DFT results

Crystal  Case  Theory  Remark  Centroid of the majority-spin Mo d resonance in the conduction band, measured from the valence band maximum [eV]  Bottom of the majority-spin Mo d level in the conduction band, above the valence band edge [eV]  E_top(majority-spin Mo d, CB) − E_VBM [eV]  Fractional occupation of the majority-spin Mo d level in the CB [%]  PDOS weight on Mo of the majority-spin Mo-d conduction-band level [%]
ZnO:Mo (P6_3mc, N_Mo = 5.9×10²⁰ cm⁻³, substitutional on 1.39% of the Zn sublattice)  periodic array of neutral dopants, at the undoped r2SCAN lattice, site symmetry 3m, no spin-orbit coupling  LAK on r2SCAN geometries  not checked against measurements  3.34  3.07  4.26  0.0  50
rutile GeO2 (P42/mnm) with Mo on 4.17% of the Ge sites (1.5×10²¹ cm⁻³)  periodic array of neutral dopants, at the undoped r2SCAN lattice, no spin-orbit coupling  r2SCAN  not checked against measurements  2.78  2.76  2.80  0.0  76